First-principles data

## TiSiN2O (Cc)
PBEsol results
lattice constant a: 9.543 Å
lattice constant b: 5.806 Å
lattice constant c: 5.086 Å
density: 2.828 g/cm³
mean distance to the nearest neighbour: 1.710 Å
β of the conventional cell: 90.10 °

## Cs3CuO (P63/mmc), uniaxially strained by +0.5% along [1-100]
PBEsol results
lattice constant a: 7.806 Å
lattice constant c: 6.981 Å
density: 4.329 g/cm³
mean distance to the nearest neighbour: 2.987 Å
shortest distance from Cu to its first shell of neighbours: 3.882 Å
longest distance from Cu to its first shell of neighbours: 4.217 Å

## Al13Os4 (C2/m), uniaxially strained by -1.5% along [100]
PBE results
lattice constant a: 17.45 Å
lattice constant b: 4.259 Å
lattice constant c: 7.824 Å
density: 7.038 g/cm³
mean distance to the nearest neighbour: 2.552 Å
shortest distance from Al to its first shell of neighbours: 2.452 Å

## Ni2SnBi (P-6m2)
r2SCAN results
lattice constant a: 4.020 Å
lattice constant c: 15.47 Å
density: 10.24 g/cm³
mean distance to the nearest neighbour: 2.591 Å
shortest distance from Sn to its first shell of neighbours: 2.610 Å
longest distance from Sn to its first shell of neighbours: 2.658 Å